Crystal; Space group; Theory; Density of states within about 0.2 eV of the Fermi energy [states/eV per atom]
CaAuCu; Imm2; HSE03; 0.331
Ta7Mo; P4/mmm, No. 123; MS-B86bl; 1.198